KBaAs in P6₃/mmc / r²SCAN / enthalpy of formation: -1.0 eV per atom
K2CaBeF6 in Fm-3m / r²SCAN / enthalpy of formation: -3.4 eV per atom